Relaxed structures from a DFT study of the Σ9 (552)/(-1-12)[1-10] asymmetric tilt grain boundary in bcc Ta

They can include metastable forms and reference structures, such as a clean host or a free molecule. Learned potentials proposed many of the starting structures, and made any amorphous part.

One form of the boundary (Ta128), relaxed in r2SCAN:
128
Lattice="9.3474 0 0 0 8.5862 0.0104 -2.3377 -1.4491 29.2339" pbc="T T T"
Ta 2.337 0.002 0.03
Ta 0.004 6.99 0.434
Ta 4.67 6.99 0.434
Ta 7.011 5.401 0.863
Ta 2.337 5.396 1.039
Ta -0.02 3.83 1.325
Ta 4.693 3.83 1.325
Ta 7.011 2.227 1.736
Ta 2.337 2.261 1.782
Ta 0.032 0.585 2.265
Ta 4.641 0.584 2.264
Ta 7.011 7.659 2.634
Ta 2.337 7.617 2.732
Ta 0.027 6.069 3.156
Ta 4.648 6.069 3.156
Ta 7.011 4.483 3.548
Ta -0.094 2.864 3.893
Ta 4.769 2.863 3.891
Ta 2.337 4.266 4.149
Ta 2.338 1.218 4.384
Ta 7.011 1.314 4.408
Ta 7.011 6.718 5.149
Ta -0.035 -0.225 5.281
Ta 4.71 -0.229 5.279
Ta 2.338 6.75 5.443
Ta -0.098 5.125 5.805
Ta 4.775 5.124 5.803
Ta 0.792 2.495 6.431
Ta 3.888 2.493 6.429
Ta 7.014 3.239 6.493
Ta 7.012 0.347 7.023
Ta 2.338 0.304 7.158
Ta 2.339 4.686 7.294
Ta 7.013 6.004 7.604
Ta 0.575 6.809 8.162
Ta 4.103 6.809 8.163
Ta -0.098 0.974 8.605
Ta 4.775 0.973 8.603
Ta -0.215 4.012 8.586
Ta 4.893 4.007 8.58
Ta 2.339 2.59 9.297
Ta 7.012 -0.247 9.841
Ta 7.012 2.558 9.88
Ta 2.338 -0.209 9.956
Ta 2.337 5.447 10.022
Ta 7.009 5.531 10.144
Ta -0.011 7.414 11.179
Ta 4.687 7.414 11.164
Ta 0.021 1.714 11.264
Ta 4.657 1.71 11.264
Ta 0.021 4.534 11.325
Ta 4.653 4.534 11.32
Ta 2.343 3.584 12.536
Ta 2.342 0.717 12.595
Ta 7.011 0.745 12.585
Ta 7.006 3.578 12.605
Ta 2.344 6.496 12.617
Ta 7.004 6.497 12.677
Ta -0.001 -0.24 13.914
Ta 4.676 -0.231 13.909
Ta 0.001 2.628 13.944
Ta 4.673 2.626 13.944
Ta 0.011 5.497 13.958
Ta 4.661 5.486 13.969
Ta 2.348 1.686 15.267
Ta 6.999 1.675 15.278
Ta 2.337 4.546 15.292
Ta 7.009 4.545 15.292
Ta 2.334 7.404 15.327
Ta 7.011 7.413 15.321
Ta 0.006 0.676 16.559
Ta 4.665 0.676 16.618
Ta 0.004 3.595 16.631
Ta 4.667 6.456 16.641
Ta 4.667 3.589 16.699
Ta -0.001 6.428 16.65
Ta 2.357 2.639 17.916
Ta 6.989 2.639 17.911
Ta 2.352 5.462 17.972
Ta 6.989 5.459 17.972
Ta 2.323 -0.241 18.072
Ta 7.021 -0.242 18.057
Ta 0.001 1.641 19.091
Ta 4.673 1.726 19.214
Ta 4.672 7.381 19.28
Ta -0.002 4.614 19.356
Ta -0.003 7.42 19.394
Ta 4.671 4.582 19.938
Ta 7.225 3.161 20.65
Ta 2.234 6.199 20.632
Ta 7.108 6.199 20.63
Ta 2.117 3.165 20.656
Ta 2.907 0.364 21.073
Ta 6.435 0.364 21.074
Ta -0.003 1.168 21.632
Ta 4.67 2.486 21.942
Ta 4.672 6.869 22.078
Ta -0.002 6.826 22.213
Ta -0.004 3.934 22.743
Ta 3.121 4.68 22.806
Ta 6.218 4.678 22.804
Ta 2.234 2.049 23.433
Ta 7.108 2.048 23.431
Ta 4.671 0.423 23.792
Ta 2.3 -1.185 23.946
Ta 7.045 7.398 23.955
Ta -0.001 0.455 24.086
Ta -0.001 5.858 24.827
Ta 4.672 5.955 24.851
Ta 4.672 2.907 25.087
Ta 2.241 4.31 25.344
Ta 7.104 4.309 25.342
Ta -0.001 2.689 25.687
Ta 2.362 1.104 26.08
Ta 6.983 1.104 26.079
Ta 4.673 -0.444 26.504
Ta -0.001 -0.487 26.601
Ta 2.368 6.588 26.971
Ta 6.977 6.588 26.971
Ta -0.001 4.946 27.499
Ta 4.673 4.911 27.454
Ta 2.316 3.343 27.911
Ta 7.029 3.343 27.91
Ta 4.673 1.777 28.196
Ta -0.001 1.772 28.372
Ta 2.339 0.183 28.802
Ta 7.006 0.182 28.802
Ta 4.673 -1.416 29.195

One form of the boundary (Ta124), relaxed in r2SCAN:
124
Lattice="9.3474 0 0.001 4.6737 8.5862 0.005 -2.3311 0.8269 28.2945" pbc="T T T"
Ta 3.512 3.506 0.197
Ta 8.167 3.495 0.234
Ta 1.15 1.896 0.641
Ta 5.859 1.895 0.713
Ta 3.488 0.321 1.091
Ta 8.188 0.317 1.239
Ta 5.848 7.325 1.505
Ta 10.515 7.334 1.55
Ta 3.507 5.74 2.006
Ta 8.173 5.744 1.987
Ta 5.835 4.099 2.491
Ta 10.513 4.095 2.49
Ta 3.495 2.554 2.814
Ta 8.172 2.574 2.988
Ta 1.097 0.987 3.376
Ta 5.897 0.981 3.405
Ta 8.17 7.979 3.767
Ta 5.922 6.372 4.105
Ta 10.422 6.371 4.122
Ta 12.853 7.775 4.362
Ta 3.504 4.745 4.584
Ta 8.166 4.805 4.672
Ta 3.495 1.615 5.335
Ta 5.864 3.264 5.516
Ta 10.482 3.285 5.49
Ta 8.185 1.691 5.721
Ta 5.903 8.63 6.017
Ta 10.464 8.638 6.023
Ta 5.061 5.945 6.639
Ta 11.318 5.955 6.643
Ta 8.188 6.854 6.625
Ta 3.498 3.672 7.326
Ta 8.178 4.034 7.343
Ta 12.864 8.145 7.524
Ta 3.522 0.814 7.794
Ta 0.554 1.747 8.319
Ta 6.485 1.743 8.323
Ta 5.851 4.441 8.832
Ta 10.503 4.455 8.831
Ta 6.012 7.489 8.8
Ta 10.364 7.492 8.804
Ta 3.511 6.06 9.589
Ta 3.505 3.234 10.066
Ta 8.183 6.124 10.071
Ta 8.189 0.378 10.221
Ta 8.185 3.294 10.159
Ta 3.51 0.412 10.348
Ta 1.16 2.331 11.367
Ta 5.859 2.331 11.366
Ta 5.867 5.22 11.481
Ta 10.5 5.223 11.481
Ta 5.816 8.04 11.532
Ta 10.554 8.042 11.532
Ta 3.509 4.236 12.75
Ta 3.511 7.071 12.744
Ta 8.184 1.408 12.822
Ta 8.183 4.25 12.84
Ta 8.184 7.106 12.798
Ta 3.51 1.446 12.853
Ta 1.166 0.42 14.148
Ta 5.853 0.421 14.142
Ta 1.178 3.285 14.122
Ta 5.841 3.286 14.121
Ta 5.852 6.142 14.174
Ta 10.515 6.143 14.173
Ta 8.183 7.982 15.441
Ta 3.509 2.322 15.496
Ta 8.182 2.357 15.55
Ta 3.51 5.179 15.455
Ta 8.184 5.192 15.544
Ta 3.509 8.02 15.473
Ta 1.139 1.386 16.763
Ta 5.877 1.388 16.763
Ta 1.193 4.205 16.813
Ta 5.827 4.208 16.813
Ta 5.834 7.097 16.929
Ta 10.533 7.097 16.927
Ta 8.183 9.016 17.946
Ta 3.508 6.134 18.136
Ta 3.504 9.05 18.073
Ta 3.51 3.304 18.223
Ta 8.188 6.194 18.229
Ta 8.182 3.368 18.706
Ta 1.329 1.936 19.49
Ta 5.681 1.939 19.495
Ta 1.191 4.973 19.463
Ta 5.842 4.987 19.462
Ta 5.208 7.685 19.971
Ta 11.139 7.681 19.975
Ta 8.171 8.614 20.5
Ta -1.171 1.283 20.771
Ta 3.515 5.394 20.951
Ta 8.195 5.756 20.968
Ta 3.505 2.574 21.669
Ta 0.375 3.473 21.651
Ta 6.632 3.483 21.655
Ta 1.229 0.79 22.271
Ta 5.79 0.798 22.277
Ta 3.508 7.737 22.573
Ta 1.212 6.143 22.804
Ta 5.829 6.164 22.778
Ta 8.199 7.813 22.96
Ta 3.527 4.623 23.623
Ta 8.19 4.683 23.71
Ta -1.16 1.653 23.933
Ta 1.271 3.057 24.172
Ta 5.771 3.056 24.19
Ta 3.523 1.449 24.527
Ta 5.796 8.447 24.889
Ta 10.596 8.441 24.919
Ta 3.521 6.854 25.307
Ta 8.198 6.874 25.48
Ta 1.18 5.333 25.804
Ta 5.858 5.329 25.803
Ta 3.52 3.684 26.307
Ta 8.186 3.688 26.289
Ta 1.178 2.094 26.745
Ta 5.845 2.103 26.79
Ta 3.505 9.111 27.056
Ta 8.205 9.107 27.204
Ta 5.834 7.533 27.581
Ta 10.543 7.532 27.653
Ta 3.526 5.933 28.06
Ta 8.182 5.922 28.098

One form of the boundary (Ta122), relaxed in r2SCAN:
122
Lattice="9.3474 0 0 0 8.5862 0.0036 -4.6737 2.3901 27.884" pbc="T T T"
Ta 0 4.293 0
Ta 4.674 4.293 0
Ta 2.354 2.697 0.435
Ta 6.994 2.697 0.435
Ta 0 1.123 0.916
Ta 4.674 1.089 0.978
Ta 2.343 8.122 1.323
Ta 7.005 8.122 1.323
Ta 0 6.525 1.75
Ta 4.674 6.55 1.768
Ta 2.387 4.876 2.261
Ta 6.96 4.876 2.261
Ta 0 3.373 2.641
Ta 4.674 3.317 2.725
Ta 2.366 1.775 3.158
Ta 6.982 1.775 3.158
Ta 0 8.775 3.572
Ta 2.247 7.148 3.889
Ta 7.1 7.148 3.889
Ta 4.674 8.546 4.144
Ta 4.674 5.503 4.384
Ta 0 5.607 4.408
Ta 0 2.432 5.151
Ta 2.305 4.064 5.287
Ta 7.043 4.064 5.287
Ta 4.674 2.447 5.437
Ta 2.241 0.823 5.799
Ta 7.107 0.823 5.799
Ta 3.132 6.78 6.429
Ta 6.215 6.78 6.429
Ta 0 7.523 6.491
Ta 0 4.634 7.021
Ta 4.674 4.584 7.158
Ta 4.674 8.976 7.294
Ta 0 1.695 7.593
Ta 2.905 2.507 8.164
Ta 6.442 2.507 8.164
Ta 2.239 5.26 8.602
Ta 7.109 5.26 8.602
Ta 2.124 8.292 8.579
Ta 7.224 8.292 8.579
Ta 4.674 6.87 9.285
Ta 0 4.051 9.846
Ta 0 6.853 9.875
Ta 4.674 1.148 10.024
Ta 4.674 4.082 9.959
Ta 0 1.242 10.141
Ta 2.321 3.118 11.167
Ta 7.026 3.118 11.167
Ta 2.35 5.998 11.268
Ta 6.997 5.998 11.268
Ta 2.352 8.821 11.314
Ta 6.995 8.821 11.314
Ta 4.674 7.866 12.535
Ta 4.674 2.2 12.606
Ta 0 5.032 12.603
Ta 4.674 5.012 12.602
Ta 0 7.88 12.597
Ta 0 2.211 12.667
Ta -2.337 1.201 13.941
Ta 2.337 1.201 13.941
Ta -2.333 4.066 13.921
Ta 2.333 4.066 13.921
Ta -2.341 6.922 13.962
Ta 2.341 6.922 13.962
Ta 4.674 8.777 15.216
Ta 0 3.123 15.348
Ta 4.674 3.108 15.285
Ta 0 5.977 15.281
Ta 4.674 5.956 15.28
Ta 0 8.788 15.277
Ta -2.321 2.167 16.569
Ta 2.321 2.167 16.569
Ta -2.323 4.991 16.615
Ta 2.323 4.991 16.615
Ta -2.352 7.87 16.716
Ta 2.352 7.87 16.716
Ta 4.674 9.746 17.742
Ta 0 6.907 17.924
Ta 0 9.84 17.859
Ta 4.674 4.135 18.008
Ta 4.674 6.937 18.037
Ta 0 4.118 18.598
Ta -2.55 2.696 19.304
Ta 2.55 2.696 19.304
Ta -2.435 5.728 19.281
Ta 2.435 5.728 19.281
Ta -1.768 8.481 19.719
Ta 1.768 8.481 19.719
Ta 4.674 9.294 20.29
Ta 0 2.012 20.589
Ta 0 6.404 20.725
Ta 4.674 6.354 20.862
Ta 4.674 3.466 21.392
Ta -1.542 4.208 21.454
Ta 1.542 4.208 21.454
Ta -2.433 10.165 22.084
Ta 2.433 10.165 22.084
Ta 0 8.542 22.446
Ta -2.369 6.925 22.596
Ta 2.369 6.925 22.596
Ta 4.674 8.557 22.732
Ta 4.674 5.382 23.475
Ta 0 5.485 23.499
Ta 0 2.442 23.739
Ta -2.427 3.84 23.994
Ta 2.427 3.84 23.994
Ta 4.674 2.213 24.311
Ta -2.308 9.213 24.725
Ta 2.308 9.213 24.725
Ta 4.674 7.615 25.242
Ta 0 7.671 25.158
Ta -2.287 6.112 25.622
Ta 2.287 6.112 25.622
Ta 0 4.438 26.115
Ta 4.674 4.463 26.133
Ta -2.331 2.866 26.56
Ta 2.331 2.866 26.56
Ta 0 9.899 26.905
Ta 4.674 9.865 26.967
Ta -2.32 8.291 27.448
Ta 2.32 8.291 27.448

One form of the boundary (Ta126), relaxed in r2SCAN:
126
Lattice="9.3474 0 0 0 8.5862 -0.0056 -0.0128 -1.7287 28.7783" pbc="T T T"
Ta 1.181 7.792 0.183
Ta 5.832 7.808 0.238
Ta 3.513 6.192 0.656
Ta 8.173 6.2 0.677
Ta 1.176 4.602 1.105
Ta 5.832 4.605 1.143
Ta 3.514 3.012 1.556
Ta 8.168 3.024 1.568
Ta 1.17 1.442 1.994
Ta 5.84 1.425 2.113
Ta 3.497 -0.147 2.447
Ta 8.185 -0.141 2.469
Ta 1.172 6.84 2.88
Ta 5.836 6.874 2.912
Ta 3.548 5.195 3.381
Ta 8.135 5.197 3.386
Ta 1.168 3.683 3.765
Ta 5.838 3.631 3.852
Ta 3.532 2.089 4.288
Ta 8.147 2.093 4.294
Ta 1.17 0.508 4.678
Ta 3.408 7.465 5.012
Ta 8.272 7.469 5.014
Ta 5.84 0.283 5.268
Ta 5.84 5.824 5.508
Ta 1.165 5.92 5.537
Ta 1.17 2.737 6.28
Ta 3.469 4.382 6.411
Ta 8.213 4.38 6.415
Ta 5.839 2.769 6.563
Ta 3.404 1.141 6.929
Ta 8.277 1.143 6.934
Ta 4.298 7.104 7.55
Ta 7.388 7.102 7.552
Ta 1.168 7.837 7.621
Ta 1.165 4.944 8.146
Ta 5.84 4.91 8.278
Ta 5.84 0.706 8.417
Ta 1.164 2.008 8.737
Ta 4.076 2.831 9.278
Ta 7.593 2.827 9.29
Ta 3.296 0.034 9.708
Ta 8.384 0.029 9.713
Ta 3.401 5.58 9.72
Ta 8.278 5.578 9.722
Ta 5.836 7.198 10.423
Ta 1.168 4.37 10.962
Ta 1.171 7.179 10.988
Ta 5.836 4.401 11.076
Ta 5.832 1.469 11.153
Ta 1.177 1.564 11.283
Ta 3.487 3.431 12.276
Ta 8.185 3.42 12.284
Ta 8.153 0.555 12.449
Ta 3.515 6.315 12.377
Ta 8.157 6.318 12.376
Ta 3.519 0.54 12.461
Ta 1.162 -0.401 13.731
Ta 5.835 -0.393 13.675
Ta 1.17 5.346 13.696
Ta 5.822 5.33 13.703
Ta 1.156 2.515 13.809
Ta 5.836 2.511 13.752
Ta 3.499 4.327 15.025
Ta 8.179 4.324 14.968
Ta 8.172 7.239 15.046
Ta 3.513 1.509 15.074
Ta 8.164 1.493 15.081
Ta 3.5 7.232 15.103
Ta 1.182 6.283 16.328
Ta 5.816 6.299 16.316
Ta 1.177 0.521 16.401
Ta 5.82 0.523 16.4
Ta 1.15 3.419 16.493
Ta 5.848 3.408 16.501
Ta 8.157 5.275 17.494
Ta 3.503 5.37 17.624
Ta 3.498 2.438 17.701
Ta 8.164 -0.34 17.789
Ta 8.167 2.469 17.815
Ta 3.499 -0.359 18.354
Ta 1.057 1.261 19.055
Ta 5.933 1.259 19.057
Ta 0.951 6.81 19.064
Ta 6.039 6.805 19.069
Ta 1.741 4.012 19.488
Ta 5.258 4.008 19.499
Ta 8.171 4.831 20.04
Ta 3.495 6.132 20.36
Ta 3.495 1.929 20.499
Ta 8.17 1.894 20.631
Ta 8.167 -0.999 21.156
Ta 1.947 -0.263 21.225
Ta 5.037 -0.265 21.227
Ta 1.057 5.696 21.843
Ta 5.931 5.698 21.848
Ta 3.495 4.07 22.214
Ta 1.122 2.458 22.362
Ta 5.866 2.457 22.366
Ta 8.165 4.102 22.497
Ta 8.17 0.918 23.24
Ta 3.494 1.015 23.269
Ta 3.495 6.556 23.509
Ta 1.063 -0.63 23.764
Ta 5.927 -0.627 23.765
Ta 8.165 6.331 24.099
Ta 1.188 4.746 24.483
Ta 5.803 4.75 24.49
Ta 3.497 3.207 24.925
Ta 8.166 3.156 25.012
Ta 1.199 1.642 25.392
Ta 5.787 1.644 25.396
Ta 3.499 -0.035 25.865
Ta 8.162 -0.001 25.897
Ta 1.15 6.98 26.309
Ta 5.838 6.986 26.33
Ta 3.494 5.414 26.665
Ta 8.165 5.397 26.784
Ta 1.167 3.815 27.209
Ta 5.82 3.826 27.221
Ta 3.503 2.234 27.634
Ta 8.159 2.237 27.672
Ta 1.161 0.638 28.101
Ta 5.822 0.647 28.121
Ta 3.502 -0.969 28.539
Ta 8.154 -0.953 28.594

One form of the boundary (Ta120), relaxed in r2SCAN:
120
Lattice="9.3474 0 -0.001 0 8.5862 0.008 -2.3331 -1.7974 27.4446" pbc="T T T"
Ta 1.178 7.789 0.237
Ta 5.832 7.788 0.194
Ta 8.172 6.209 0.637
Ta 3.513 6.204 0.769
Ta 1.164 4.63 1.145
Ta 5.851 4.615 1.085
Ta 8.17 3.032 1.53
Ta 3.515 3.059 1.57
Ta 1.212 1.394 2.041
Ta 5.799 1.388 2.016
Ta 8.17 -0.12 2.397
Ta 3.515 8.409 2.514
Ta 1.19 6.882 2.946
Ta 5.813 6.868 2.936
Ta 8.174 5.281 3.311
Ta 1.076 3.668 3.687
Ta 5.922 3.666 3.658
Ta 3.5 5.073 3.91
Ta 3.502 2.018 4.162
Ta 8.172 2.129 4.181
Ta 8.17 7.532 4.886
Ta 1.123 0.577 5.097
Ta 5.875 0.577 5.074
Ta 3.503 7.547 5.224
Ta 1.065 5.937 5.587
Ta 5.937 5.931 5.582
Ta 1.946 3.295 6.214
Ta 5.06 3.295 6.207
Ta 8.174 4.087 6.258
Ta 8.174 1.199 6.788
Ta 3.506 1.11 6.936
Ta 3.504 5.476 7.071
Ta 8.181 6.897 7.357
Ta 1.755 7.602 7.94
Ta 5.26 7.602 7.937
Ta 1.07 1.758 8.382
Ta 5.937 1.761 8.381
Ta 0.931 4.815 8.365
Ta 6.079 4.812 8.36
Ta 3.505 3.383 9.082
Ta 8.178 0.538 9.62
Ta 3.506 0.582 9.745
Ta 8.179 3.335 9.687
Ta 3.507 6.23 9.79
Ta 8.179 6.295 9.88
Ta 1.157 -0.398 10.952
Ta 5.854 -0.398 10.953
Ta 1.194 2.487 11.035
Ta 5.817 2.488 11.035
Ta 1.196 5.303 11.115
Ta 5.816 5.303 11.114
Ta 3.507 4.363 12.342
Ta 3.506 1.499 12.385
Ta 8.179 1.513 12.371
Ta 8.179 4.359 12.397
Ta 3.506 7.274 12.373
Ta 8.179 7.25 12.43
Ta 1.176 0.54 13.691
Ta 5.835 0.541 13.692
Ta 1.172 3.407 13.723
Ta 5.839 3.407 13.723
Ta 1.176 6.274 13.754
Ta 5.835 6.274 13.755
Ta -1.168 -0.436 15.016
Ta -1.168 2.456 15.049
Ta 3.506 -0.46 15.073
Ta 3.505 2.452 15.105
Ta -1.167 5.302 15.075
Ta 3.506 5.315 15.061
Ta 1.195 1.511 16.332
Ta 5.815 1.512 16.331
Ta 1.195 4.326 16.411
Ta 5.818 4.327 16.411
Ta 1.157 7.212 16.493
Ta 5.855 7.213 16.494
Ta -1.168 0.519 17.566
Ta 3.504 0.584 17.656
Ta 3.505 6.233 17.702
Ta -1.168 3.479 17.759
Ta -1.167 6.276 17.826
Ta 3.506 3.431 18.364
Ta 0.932 2.002 19.086
Ta 6.08 1.999 19.081
Ta 1.074 5.054 19.065
Ta 5.941 5.056 19.064
Ta 1.751 -0.787 19.509
Ta 5.256 -0.788 19.506
Ta -1.169 -0.082 20.089
Ta 3.507 1.338 20.375
Ta 3.506 5.705 20.51
Ta -1.162 5.615 20.658
Ta -1.162 2.727 21.188
Ta 1.952 3.52 21.239
Ta 5.065 3.52 21.232
Ta 1.074 0.884 21.864
Ta 5.947 0.877 21.859
Ta 3.508 -0.732 22.222
Ta 5.888 6.238 22.349
Ta 1.137 6.237 22.372
Ta -1.158 -0.717 22.56
Ta -1.16 4.685 23.265
Ta 3.51 4.796 23.284
Ta 3.511 1.742 23.537
Ta 1.09 3.148 23.788
Ta 5.936 3.147 23.759
Ta -1.163 1.534 24.135
Ta 1.199 -0.054 24.51
Ta 5.821 -0.068 24.5
Ta 3.497 -1.594 24.932
Ta -1.158 6.934 25.049
Ta 1.213 5.427 25.43
Ta 5.8 5.421 25.405
Ta -1.159 3.783 25.916
Ta 3.496 3.756 25.876
Ta 5.848 2.185 26.301
Ta 1.16 2.2 26.361
Ta 3.499 0.611 26.677
Ta -1.161 0.605 26.809
Ta 5.834 -0.975 27.209
Ta 1.179 -0.973 27.252
